Computed values

crystal	symmetry	system	theory	result
Li2AgAuTiS4	I222	-	r2SCAN	formation energy -1.04 eV/atom
CuAlTe2	Pm	at 2 GPa	r²SCAN+D3(BJ)	volume 24.4 Å³/atom
SnPbSeTe	Pmc21	-	r²SCAN+rVV10	formation energy -0.46 eV/atom
LaAlSb2S6	R3m	-	DD-r²SCANH	calculated smallest direct gap 1.613 eV